| crystal | space group | system | method | remark | Cl 2p binding energy minus that of chlorine substituting for oxygen in charge state +1 [eV] |
|---|---|---|---|---|---|
| Cu2O | Pn-3m, No. 224 | chlorine atom occupying an oxygen lattice site complexed with a zinc atom occupying a copper lattice site (ClO–ZnCu), charge 0, atom: Cl with 5 Cu at 2.18 to 2.71 Å, part of the defect | HSE06 ΔSCF on r2SCAN geometries | such values missed their lab check, which had only other elements | -3.57 |